First-principles data

AgAsO2 (space group P4mm), at 1.5 GPa; GGA-PBEsol; softest optical mode frequency at q = 0 (negative if unstable) -88.31 cm-1